DFT results

Zr4TaAl3(001) (#140) | PBEsol | work function: 3.95 eV